Computed values

1. A-Gd2O3: DFT (LDA) largest local spin magnetic moment μ_spin 6.884 μB